Computed values

| compound | space group | functional | ΔH$_f$ [eV per atom] |
|---|---|---|---|
| tetragonal Pd$_2$InGa | P4/mmm, #123 | LAK | -0.50 |
| cubic MgScPtCu | F$\bar{4}$3m, #216 | PET-OMAD-S (machine-learned potential) | -0.67 |